Q: What does DFT (r2SCAN) give for K$_2$Te$_3$ in Pnma (element: Te)?
A: The mean screening shift of Te 3d5/2 is 0.79 eV.